Computed values

With r2SCAN with independent particles and HSE06's gap, at 589 nm, we obtain for rock-salt MgSe (Fm-3m) a double refraction at 589 nm (if that is longer than the direct-gap wavelength) of 0.000 and a refractive index at 589 nm (for photon energies below the direct gap) of 2.55.
With r2SCAN with independent particles and HSE06's gap, at 589 nm, we obtain for α-mercurous molybdate a double refraction at 589 nm (if that is longer than the direct-gap wavelength) of 0.645 and a refractive index at 589 nm (for photon energies below the direct gap) of 2.56.
With r2SCAN with independent particles and G0W0's gap, at 589 nm, we obtain for orthorhombic HgSO₄ (mercuric sulfate) (Cmcm) a double refraction at 589 nm (if that is longer than the direct-gap wavelength) of 0.049 and a refractive index at 589 nm (for photon energies below the direct gap) of 1.73.
With r2SCAN+rVV10 with independent particles and HSE06's gap, at 589 nm, we obtain for Zn7Al2(Br2)2(OH)14Cl2F4 (P-1) a double refraction at 589 nm (if that is longer than the direct-gap wavelength) of 0.948.